DFT results

- m-Hf0.5Zr0.5O2 (111) slab in vacuum (P21/c, 5 cation layers), Hf and Zr in alternate planes, at -3% biaxial strain, bare: one-shot HSE06 on r2SCAN+rVV10 orbitals and geometries (remark: this method missed its lab check; the k-mesh can miss a band edge) ionisation potential from the bulk valence band maximum at the higher-vacuum-level face 8.34 eV, ionization energy from the bulk VBM at the surface with the lower vacuum level 8.31 eV
- Si2_ads on iridium (211): RPBE//rev-vdW-DF2 (remark: the same calculation in rev-vdW-DF2 missed its lab check; some starts fell apart, so it may be short-lived) ΔE_form (ref. SiH4(g) and H2(g)) -2.79 eV
- Ti + Ba system (two neutral atoms in free space), lowest electronic state found: scalar-relativistic r2SCAN HOMO level at 0.3 Å separation -5.67 eV, HOMO level at 0.35 Å separation -5.34 eV, HOMO level at 0.4 Å separation -5.26 eV, HOMO level at 0.45 Å separation -3.62 eV, HOMO level at 0.5 Å separation -2.81 eV, HOMO level at 0.6 Å separation -3.77 eV
- Pt(111) clean surface, reaction RuCp2 → C10H9Ru* + H* (dissociative adsorption), 1.07 nm² cell: r2SCAN+rVV10 (remark: this method missed its lab check on barriers; a barrierless path may exist; a higher saddle may lie on the way; a lower path may exist; its electronic state is in doubt; the saddle covers only a later part of the step) Ea (relative to the path's starting point) 0.77 eV, ΔE‡ measured from the infinitely separated reactants -0.99 eV, ΔE‡_rev 0.46 eV, overall reaction barrier, maximum energy rise from any state to a subsequent state 0.77 eV
- alpha-quartz SiO2 (P3221), C on Si's site next to a vacancy of O, charge +2, atom: O with 1 C at 1.29 Å and 1 Si at 1.73 Å, 1.3 Å from the defect: r2SCAN meta-GGA ground-state q_Bader(O) -1.33 e, Bader charge difference Δq of O (defective minus pristine crystal) 0.29 e
- MgAl2O4 spinel, Cu at the Mg position (Cu_{Mg}), in the growth that favours it most, with chemical potentials relative to the elements of -0.19 eV for Cu and -4.87 eV for Mg: r2SCAN with HSE06 band edges (remark: not checked against measurements) defect formation energy ΔHD,q (q = +2, EF = EV) -1.76 eV, defect formation energy ΔHD,q (q = +1, EF = EV) -1.16 eV, defect formation energy ΔHD,q (q = 0, EF = EV) 0.50 eV, defect formation energy ΔHD,q (q = -1, EF = EV) 4.55 eV, E_form (EF at midgap) 0.50 eV
- V2AlC (P63/mmc), Si on V's site: r2SCAN meta-GGA μ(Si) 0.0 Bohr magnetons, defect relaxation volume -0.6 Å^3, shortest silicon-carbon distance 1.97 Å
- H atom loss from gaseous MoHF to form MoF: B2GP-PLYP-D3(BJ)//ωB97X-D3(BJ) (remark: not checked against measurements) ΔE_diss(0 K) 2.52 eV
- a-In–Ga–Zn–O with cation ratio In:Ga:Zn = 1:3:2, O atom (bonded to 2 In and 1 Ga; 2.44 Å from the defect) at an O vacancy holding two H (charge 0; as two H on metals; the missing O was bonded to 2 Ga and 1 Zn; nearest metals Ga at 1.7 Å, Zn at 2.0 Å, Ga at 2.0 Å, Ga at 3.1 Å and In at 3.4 Å): HSE06 on r2SCAN geometries (remark: such values missed their lab check; a learned potential made the glass) nuclear quadrupole coupling constant C_Q of ¹⁷O 4.78 MHz
- Mo65P35 as a non-crystalline solid, melt-quenched: DFT (PBEsol) (remark: a learned potential made the glass) total DOS per atom at the Fermi energy 0.69 states/(eV atom)
- Cu (Fm-3m, No. 225), free-standing [110] NW (diameter 0.63 nm), 7 atoms per repeat: PBEsol on rescaled r2SCAN geometries g(EF), electronic density of states per atom at the Fermi level 0.413 states/(eV atom)
- rhodplumsite (Rh3Pb2S2), r2SCAN structure: HSE06 hybrid DFT vF (Fermi-surface average) 3.75 ×10⁵ m/s
- monoclinic HfO2 (-111) surface after fluorination (18.3 × 10¹⁴ F atoms/cm²), Hf atom (bonded to 4 N, and to 2 F of the surface) of intact adsorbed Hf(NMe2)4, coverage 0.76 per nm²: r2SCAN ΔSCF on r2SCAN+rVV10 geometries (remark: its lab check passed, but had no case like this; the surface is metastable, as it has a lower form; its calibration, in a metal, may not carry over; a bond of the surface opens; less sure for a transition metal in a compound) Hf 4f7/2 BE (vs. E_vac of the adsorbate-free surface, one-point calibration to experiment) 23.09 eV
- gas-phase reaction Si(CH3)2(N(CH3)2)2 + SiH3NHSiH3 → Si(CH3)2(N(CH3)2)(N(SiH3)2) + HN(CH3)2, second reactant: a molecular model of an imide bridge; surface modeled: silicon nitride: ωB97X-D3(BJ) ΔS of reaction at 1 bar and 298 K -17.4 J/(mol K), change in zero-point energy on reaction 5.6 kJ/mol
- interstitial C at the coincidence interface of C54 TiSi2(001) with Ru(0001), one solute atom per 0.79 nm², matched at 1:3 surface cells, rotated by 29.9°, Ru strained by 2% and 1.4%, with a the shortest axis and c the longest: r2SCAN meta-GGA (remark: not checked against measurements; an idealized interface, with no sites tried inside the Ru) segregation energy at the most stable site, relative to an interstitial site in bulk TiSi2 (negative = favourable) -0.72 eV
- gas-phase reaction Rh(iPr-amd)(cod) → Rh(iPr-amd) + cod, cod: 1,5-cyclooctadiene, iPr-amd: N,N'-diisopropylacetamidinato: PBE0-D3(BJ) (remark: not checked against measurements; the functionals disagree widely; a ground state's spin is unsure) BDE_298 362.4 kJ/mol, reaction entropy ΔSr (298 K, 1 bar) 226 J/(mol K)
- low-density a-InGaZnO4 model with ρ = 5.24 g·cm⁻³, Ga atom (bonded to 3 O; to 4 O without the defect; 2.76 Å from the defect) at an O vacancy (charge +2; the missing O was bonded to 2 Ga and 1 Zn; nearest metals Ga at 2.3 Å, Ga at 2.8 Å, Zn at 3.4 Å and In at 4.0 Å): r2SCAN meta-GGA (remark: not checked against measurements; a learned potential made the glass; without the cell's charged background, about 0.2 eV higher per unit of positive charge; with the core hole its sign may differ) initial-state ΔBE(Ga 1s) vs. the Ga mean in the defect-free film 0.80 eV, initial-state Ga 1s core-level shift (CLS) from the same atom's binding energy in the pristine structure 0.95 eV
- NiSi (Pnma, No. 62), self-supporting film (orientation (001), thickness 1.67 nm), 24 atomic layers, both faces Si-terminated and cut 0.59 Å above the next Ni layer, 300 K, current along [100]: PBEsol on rescaled r2SCAN geometries (remark: not checked against measurements; a slightly lower magnetic state may exist) ballistic Landauer conductance per unit width at μ − EF = -0.2 eV 9.62 G₀/nm, ballistic Landauer conductance per unit width at μ − EF = -0.1 eV 10.6 G₀/nm, ballistic Landauer conductance per unit width at μ − EF = +0.1 eV 10.3 G₀/nm, ballistic Landauer conductance per unit width at μ − EF = +0.2 eV 12.0 G₀/nm
- I atom transfer from adsorbed SiF2I to the Si-terminated TaSi2(10-12) surface, leaving SiF2*: rev-vdW-DF2 (remark: not checked against measurements; the surface itself rearranges) reaction energy at infinite separation of the adsorbed species -0.28 eV
- a-Si3N4 slab terminated by NH2 (4.3 nm⁻²) and NH (4.3 nm⁻²), reaction N-H* + Hf(OtBu)4 → N-Hf(OtBu)3* + tBuOH (Hf(OtBu)4 = tetrakis(tert-butoxo)hafnium) at a full inhibitor layer of butanal (bound by butanal → C4H8O*; 0.9 per nm²), 1.16 nm² cell, gas at 10 Pa: transition-state theory on rev-vdW-DF2//r2SCAN+rVV10 (remark: not checked against measurements; an unconfirmed saddle; crowded by its periodic images; its edge-sharing tetrahedra may be unusually reactive; one patch of a glass that a learned potential made; the separated products may be too high; the slab has a lower form; with estimated vibrations) log₁₀ of the net reaction rate per surface site (s⁻¹) at 150 °C, side reactions ignored -1.9, log₁₀ of the net reaction rate per surface site (s⁻¹) at 250 °C, side reactions ignored -2.9, log₁₀ of the net reaction rate per surface site (s⁻¹) at 350 °C, side reactions ignored -3.5
- 3C-SiC (F-43m), F on C's site, charge +1, F relaxed off the site, no free-carrier scattering, 1e20 defects/cm³: r2SCAN + T-matrix and Boltzmann transport (remark: this method missed its lab check on dopants that give free carriers; may not be converged in the phonon mesh; its structure depends on the supercell's size) κ_lat at room temperature with the defects modeled as pure mass disorder 487 W/(m·K)
- diamond cubic Si, substitutional Mg impurity (Mg_{Si}), in its lowest form at each charge: DD-r2SCAN V_rel (q = -1, EF = VBM) 11.1 Å^3, relaxation volume in charge state -1 with the Fermi level at the conduction band minimum 13.9 Å^3, biaxial strain coefficient of the formation energy ((001) plane, tensile strain positive) in charge state -1, Fermi energy at the valence-band maximum -87 meV/%, rate of change of the formation energy with uniaxial-stress tensile strain along [110], q = -1, Fermi energy at the valence band edge, lowest value over orientations -65 meV/%, max ∂E_form/∂ε for [110] uniaxial stress, tension positive, maximum taken over orientations, charge state q = -1, εF = VBM -16 meV/%
- amorphous InGaO_x (In/Ga = 2/1), O atom (bonded to 1 In and 2 Ga; 2.25 Å from the defect) at interstitial H (charge +1; as a hydroxyl; nearest metals Ga at 2.4 Å, In at 2.7 Å, Ga at 2.8 Å, Ga at 3.0 Å and In at 3.2 Å): r2SCAN meta-GGA (remark: not checked against measurements; a learned potential made the glass; without the cell's charged background, about 0.2 eV higher per unit of positive charge; with the core hole its sign may differ) initial-state ΔBE(O 1s) vs. the O mean in the defect-free film 0.64 eV, initial-state O 1s core-level shift (CLS) from the same atom's binding energy in the pristine structure 0.20 eV
- bare AlN(10-10), surface N atom (bonded to 3 Al, and to Ga of the adsorbate; 0.1 Å above the adsorbate-free surface's top heavy atom; one of 2 alike) beside reacted GaMe3 (split into CH3Ga (on Al and N) and 2 × CH3 (on Al)), coverage 1.08 per nm²: r2SCAN on r2SCAN+rVV10 geometries (remark: other products may be lower) Bader atomic charge q(N) in the electronic ground state -2.18 e, Bader charge of N with the core hole (hole charge included) -1.66 e, range (max − min) of N 1s shifts over like atoms in the initial-state approximation 0.05 eV